Simulation summary

Cs2WBr6 (Fm-3m)
functional: AM05
mean density of states in a window of roughly ±0.2 eV centred on EF: 1.324 states/eV per atom

ScCo4Sn2Ge4 (#121)
functional: r2SCAN+rVV10
mean density of states in a window of roughly ±0.4 eV centred on EF: 0.485 states/eV per atom

Mg4ScRh5 (#123), (110) slab, 8.8 Å thick layer
functional: LDA
remark: doubtful: it includes the strain energy of another functional's geometry
γ_surf: 2.01 J m⁻²

Y3Pt2Ni, (110) film, about 12 Å thick ({110} on the underlying cubic axes)
functional: vdW-DF-cx
calculated E_gap: 0.00 eV

ZrTiAs2Te2 (#44), Te_{Ti}× center, 30-atom simulation cell
functional: PBEsol+DMFT
largest screened d-shell local moment in the paramagnetic phase: 0.081 μB
maximum equal-time d-shell moment: 1.612 μB

B8 MgTe, Re_{Mg} center, 1/18 substitution
functional: PBEsol
net spin magnetic moment per cell: 0.995 μB
largest atomic spin magnetic moment: 0.778 μB

Ca2Pd4SnSi3 (P-4m2)
functional: r2SCAN-L
mean density of states in a window of roughly ±0.4 eV centred on EF: 0.470 states/eV per atom

Lu4CO3 (#221)
functional: r2SCAN
mean density of states in a window of roughly ±0.4 eV centred on EF: 0.246 states/eV per atom

ZrSi3S8 (P-3m1)
functional: r2SCAN+D3(BJ)
K0: 42 GPa

Y2Au2ZnHg2 (#8)
functional: PET-MAD-S 1.6 (machine-learned potential)
K0: 81 GPa

Ca3Au4 (R-3), Ga substituting for Au (site 1 of 3), 1 in 16
functional: GAM
mean density of states in a window of roughly ±0.4 eV centred on EF: 0.456 states/eV per atom

YGaAl6N8 (#111), Sc_{Y} center, 1/4 substitution
functional: PBEsol
ΔE_sub: -1.15 eV

ordered Hg0.5Zn0.5S (#8), (010) slab, 3.9 Å thick layer
functional: HSE06
γ_surf: 0.23 J m⁻²

PdSnSe2, (11-20) thin film, thickness ≈ 8 Å, indices referred to the ordered cell, Fe substituted for the outermost Sn
functional: r2SCAN
calculated E_gap: 0.00 eV

LiB6C (#38), Be_{Li} center, 1/8 substitution
functional: r2SCAN
ΔE_sub: 2.60 eV

K2Ca2AsP (P4mm)
functional: r2SCANh
calculated E_gap: 2.45 eV

RhPtPd2Ga2 (Pmc21)
functional: HSE06
remark: doubtful: it includes the strain energy of another functional's geometry
formation energy per atom: -0.76 eV per atom

NbRu3 (#194), (0001) slab, 4.3 Å thick layer
functional: r2SCAN
mean density of states in a window of roughly ±0.2 eV centred on EF: 1.226 states/eV per atom

ZrTi7C4 (Pm), neutral C vacancy (site 3 of 3), 36-atom cell
functional: r2SCAN
average outward breathing displacement of the defect's nearest neighbours: 0.038 Å
maximum atomic displacement in the host lattice: 0.110 Å

YRh4Ga2Al (#166)
functional: HSE06
mean density of states in a window of roughly ±0.2 eV centred on EF: 0.198 states/eV per atom

double perovskite Cs2AgAuCl6 (#139), I_{Cl} center (next to 1 Ag), 1/24 substitution
functional: r2SCAN
unit-cell parameter a: 7.356 Å
length of lattice vector c: 11.32 Å
⟨dNN⟩ at the dopant site: 2.646 Å
ΔV/V (per-atom volumes): 2.273 %

MgSc6Cu5 (#65)
functional: HSE06
mean density of states in a window of roughly ±0.4 eV centred on EF: 0.570 states/eV per atom

In2Ga6P7As (#160), B_{Ga} center (site 6 of 6), 1/18 substitution
functional: LDA
remark: doubtful: it includes the strain energy of another functional's geometry
ΔE_sub: 1.42 eV

Li4OsH6 (R-3c), Co substituting for Os, 1 in 4
functional: r2SCAN
net spin magnetic moment per cell: 1 μB
largest atomic spin magnetic moment: 0.634 μB